Calculated properties

Formula  Space group  Case  Method  Mean isomer shift against NpAl2 [mm/s]
triclinic Np2Ac5O12  P1, #1  237Np Mössbauer effect  DFT (r2SCAN)  -24
Na3Np4O12  R-3  237Np Mössbauer spectrum  DFT (r2SCAN)  -40
monoclinic Np4SrO12  C2/m, #12  237Np Mössbauer effect  DFT (r2SCAN)  -45
Np3HfZr2N6  C2/m  237Np Mössbauer spectrum  DFT (r2SCAN)  2
triclinic Np2FrO6  P-1, #2  237Np Mössbauer effect  DFT (r2SCAN)  -46
monoclinic Np4KO12  C2/m, #12  237Np Mössbauer effect  DFT (r2SCAN)  -49
monoclinic NpPS  Cm, #8  237Np Mössbauer effect  DFT (r2SCAN)  20